ordered In0.25Al0.75P [No. 215], Ta-for-In substitution (Ta_In), an ordered alloy / DFT-r2SCAN / QTAIM charge of the Ta atom with the defect in the +2 charge state 1.76 e / QTAIM charge of the Ta atom with the defect in the +1 charge state 1.61 e / QTAIM charge of the Ta atom with the defect in the 0 charge state 1.41 e